Calculated properties

Compound	Symmetry	Theory	Twice the first moment of the Eliashberg function α²F(ω) [meV²]	α²F-weighted log-average phonon energy from r2SCAN, including any correction for SOC [meV]
tetragonal Cu₄YSi₃	P4/mmm	r2SCAN meta-GGA	208	20.2